- tetragonal GdTcSi [No. 129]: DFT-r2SCAN Gd 5d orbital occupancy per atom 2.1, centre of gravity of the occupied Gd 5d states with respect to the Fermi energy -2.25 eV, Gd 4f orbital occupancy per atom 7.1, centre of gravity of the occupied Gd 4f states with respect to the Fermi energy -5.13 eV, Tc 4d orbital occupancy per atom 6.4, centre of gravity of the occupied Tc 4d states with respect to the Fermi energy -2.08 eV
- rhombohedral K<sub>4</sub>NiF<sub>6</sub> [No. 167]: r2SCAN+U K 3p orbital occupancy per atom 6.0, occupied K 3p band center relative to the valence band maximum -10.77 eV, Ni 3d orbital occupancy per atom 8.2, occupied Ni 3d band center relative to the valence band maximum -1.43 eV, F 2p orbital occupancy per atom 5.8, occupied F 2p band center relative to the valence band maximum -1.98 eV